First-principles data

ordered LiMgIn0.5Ga0.5O3 in C2 / HSE06 hybrid DFT / calculated band gap E_g 4.69 eV
Sc2InGa3N6 in P-3m1 / r2SCANh / calculated band gap E_g 2.63 eV
Rb4SSe in R-3m / ωB97X / calculated band gap E_g 6.72 eV
Pt1 S4 Se2 Zr2 in P3m1 / optB88-vdW / calculated band gap E_g 0.35 eV
hafnium digermanide (HfGe2) in Cmcm / DFT (PBEsol) / calculated band gap E_g 0.00 eV [lab value: band gap 0 eV (a metal, no gap)]
Ge2 Mg1 Rh2 Y1 in P-3m1 / BEEF-vdW / calculated band gap E_g 0.00 eV
Ru2CuNi in Pmm2, on the lattice of Ru2PtNi / r2SCAN meta-GGA / calculated band gap E_g 0.00 eV
Ag1 La2 Rh2 in P2/m, -2.4% equibiaxial strain in (001) / vdW-DF / calculated band gap E_g 0.00 eV